| formula | symmetry | case | method | remark | result |
|---|---|---|---|---|---|
| Au14CuGe | Amm2 | neutral Cu-on-Au antisite (site 2 of 7), 32-atom cell, from the pure elements | DFT-HSE06 | doubtful: it includes the strain energy of another functional's geometry | formation energy -0.1 eV |
| Cu₃GeO₄ | Pmn2₁ | - | DFT-PBEsol | - | magnetic moment 0.1 μB/atom |